{"compound": "N(CH3)2* → CH3NCH2* + H* step on a RhSi(011) surface (MnP type, b < a < c) terminated by Si and precovered with 12.6 Si atoms per nm²", "system": "1.58 nm² cell", "method": "harmonic transition-state theory on rev-vdW-DF2", "remark": "this method missed its lab check on clean surfaces' barriers; the surface itself rearranges; the search may have missed a lower arrangement of the layer; the barrier may be too low, as DFT didn't follow the whole path", "log10 of the forward rate constant in s⁻¹ (200 °C)": 3.9, "log10 of the forward rate constant in s⁻¹ (300 °C)": 5.6, "log10 of the forward rate constant in s⁻¹ (400 °C)": 6.8, "log10 of the backward rate constant in s⁻¹ (300 °C, per site at unit coverages)": 2.8}
{"compound": "substitutional Sn at the Ti site 5.1 Å below the Si/Ti-terminated TiSi(210) surface", "system": "axes b < c < a", "method": "RPBE on rescaled rev-vdW-DF2 geometries", "remark": "the same calculation in rev-vdW-DF2 missed its lab check on pure metals", "substitution energy (Sn taken from solid α-Sn, Ti returned to solid Ti) [eV]": 4.54}
{"compound": "lone gallium adatom on monolayer MoTe2", "method": "transition-state theory on HSE06//r2SCAN+rVV10 with r2SCAN+rVV10's prefactor", "remark": "the same calculation in r2SCAN+rVV10 missed its lab check on barriers", "rate per path of hopping in the easiest direction (25 °C) [s⁻¹]": 1.5e+06, "rate per path of hopping in the easiest direction (100 °C) [s⁻¹]": 3.1e+07, "rate per path of hopping in the easiest direction (250 °C) [s⁻¹]": 9.6e+08, "rate per path of hopping in the easiest direction (400 °C) [s⁻¹]": 6.4e+09}
{"compound": "Sr-Ti codoped zincblende AlN with 16.7% and 16.7% of the cations replaced, respectively", "system": "stress-free, one quasi-random Al32Sr8Ti8N48 cell", "method": "HSE06 on r2SCAN+rVV10 geometries", "remark": "this method missed its lab check", "calculated band gap (counting any defect levels) [eV]": 2.61}
{"compound": "Sb_Si in the vicinity of the SiO2/Si3N4 heterointerface", "system": "1.3 Å into the amorphous SiO2 from interface 2, at a site bonded to 1 N + 3 O", "method": "HSE06", "remark": "one site in one model; this method missed its lab check", "vertical level above valence band of amorphous Si3N4 (charge 0 to -1) [eV]": 2.39, "relaxation energy after the vertical transition (charge 0 to -1) [eV]": 1.33, "vertical level above valence band of amorphous Si3N4 (charge -1 to 0) [eV]": 0.06, "relaxation energy after the vertical transition (charge -1 to 0) [eV]": 0.99, "mass-weighted displacement ΔQ between the charge states (0/-1) [amu^½ Å]": 3.3}
{"compound": "carbon", "space_group": "Fd-3m", "system": "Si substituting for C at the 30° Shockley partial, Burgers vector 1/6⟨112⟩, line along ⟨110⟩, glide plane (111), core structure: glide set, with its core atoms paired along the line, one defect per 10.1 Å of line", "method": "r2SCAN", "remark": "not checked against measurements", "transition level above the bulk valence band (0/-1, at the core) [eV]": 3.18, "transition level above the bulk valence band (-1/-2, at the core) [eV]": 3.44}
{"compound": "C2H5* dissociating to C2H4* + H* on Al/Cu-terminated η2-CuAl(001) (b < c < a)", "method": "rev-vdW-DF2", "remark": "not checked against measurements", "reaction energy (each species adsorbed separately) [eV]": 0.14}
{"compound": "vapor-phase ligand exchange between CrO2Cl2 and SiH3N(CH3)2 giving CrO2(N(CH3)2)Cl and SiH3Cl", "method": "PBE0-D3(BJ)//ωB97X-D3(BJ)", "remark": "not checked against measurements", "activation enthalpy at 298 K (from separated reactants, singlet path) [kJ/mol]": 23.3}